Compound	Theory	Remark	log10 of the upper limit to the rate constant in s⁻¹ at 300 °C in 100 Pa of N<sub>2</sub>
gas-phase reaction CHCCHCCO → CHCCCCO + H	a collision-limit estimate on CCSD(T)//PBE0-D3(BJ) with Lindemann falloff	not checked against measurements	-15.5
gas-phase reaction CH2CCHNCH2 → CH2NCHCCH + H	a collision-limit estimate on CCSD(T)//PBE0-D3(BJ) with Lindemann falloff	not checked against measurements	-15.2